Simulation summary

HSE12s run on Pt6InSb [P4/mmm] finished: calculated band gap = 0.00 eV
PBEsol run on C1 Cr1 N2 Ta2 [I4/mmm] finished: electronic density of states near the Fermi level (within about 0.2 eV) = 0.377 states/eV per atom, spin polarisation near the Fermi level = 12.78 %, shear modulus (VRH average) = 135.3 GPa, E_VRH = 349.6 GPa, elastic stiffness constant C11 = 552.2 GPa, elastic stiffness constant C12 = 298.9 GPa